Compound & Symmetry & Method & Net magnetic moment [μB/atom] \\
\hline
LiMgO$_{6}$WY & P2$_{1}$ & PBE0 & 0.00 \\
Ir$_{2}$OY$_{6}$ & P2$_{1}$/c & r2SCAN & 0.03 \\